DFT results

BaAg₄Ge₂ (Cmmm)
functional: r2SCAN
absorption of a small sphere in water (400 to 700 nm): 22 μm²/μm³
absorption of a small sphere in water (700 to 1350 nm): 8.2 μm²/μm³

BaTiIrO6 (P312)
functional: r2SCAN shifted to the HSE06 gap
theoretical onset above band gap: 0.09 eV
onset of direct absorption at 10 per μm: 2.30 eV
direct absorption at 589 nm: 1.2 per μm
efficiency of an ideal solar cell 0.5 μm thick by direct absorption: 19.5 %

AgIrF₅ (C2/c)
functional: r2SCAN
mean Bader basin volume (Ag): 19.0 Å³
mean Bader basin volume (Ir): 12.3 Å³
mean Bader basin volume (F): 13.6 Å³

TlCuMn2Cl6 (C2/c)
functional: r2SCAN+U+rVV10
volume: 26.6 Å³/atom

Sc4GaO (Cmcm)
functional: r2SCAN
plasma frequency: 2.32 eV
rms Fermi velocity: 2.38 ×10⁵ m/s
resistivity times mean free path: 23.2 ×10⁻¹⁶ Ω m²
lowest plasma frequency: 1.82 eV
highest plasma frequency: 2.59 eV
resistivity times mean free path along best axis: 18.4 ×10⁻¹⁶ Ω m²

Ca₃ZnPu₂N₆ (C2/m)
functional: r2SCAN
theoretical least direct gap: 1.15 eV
theoretical band gap with spin-orbit coupling: 0.89 eV

Na2MgPaS4 (P2/m)
functional: HSE06
theoretical least direct gap: 1.83 eV

MgMo₂O₅ (Cmcm)
functional: r2SCAN+U
distance to the next valence band of its spin: 0.00 eV

AlAsO4 (P3121)
functional: r2SCAN shifted to the HSE06 gap
refractive index at 589 nm (across c): 1.60
refractive index at 589 nm (along c): 1.61
expt.: refractive index = 1.591 (at 589 nm, in the basal plane), refractive index = 1.608 (alarsite, at 589 nm, along c)

Bi₂NiPdO₆ (P2₁/c)
functional: r2SCAN+U
bulk modulus: 111 GPa

ScNi₁₅Al₄ (P4/mmm)
functional: r2SCAN
magnetisation: 0.21 T
spin polarisation at Fermi level: -65 %

Ti₂PdPt₉ (P4/mmm)
functional: r2SCAN
states at the Fermi level per eV per atom of its element (Ti 3d): 0.35
states at the Fermi level per eV per atom of its element (Pd 4d): 0.79
states at the Fermi level per eV per atom of its element (Pt 5d): 0.77